DFT results

orthorhombic Gd$_{6}$Ru$_{2}$Ga (#71); PBE+U; formation enthalpy -0.30 eV per atom
monoclinic NbWSi$_{4}$ (#11), -1.2% (001) biaxial strain; DFT (PBEsol); DOS within ~0.4 eV of E$_{F}$ 0.254 states/eV per atom; elastic strain energy 7.085 meV atom⁻¹; average in-plane stress (σ$_{xx}$ + σ$_{yy}$)/2 (tensile > 0) -6.789 GPa
trigonal ordered Ga$_{0.25}$Al$_{0.75}$N (#156), uniaxially strained by -1.6% along [0001]; DFT (PBEsol); lattice parameter a 3.141 Å; c-axis lattice parameter 9.920 Å; crystallographic density D$_{x}$ 4.051 g/cm^3; average distance from each atom to its closest neighbor 1.894 Å; distance from gallium to the closest atom in its first coordination shell 1.921 Å; largest Ga–ligand distance in the first coordination shell 1.953 Å
Cd2ZnS2Se (P3m1), +2.4% uniaxial strain along [11-20]; DFT (PBE); atomic volume 25.4 Å³ per atom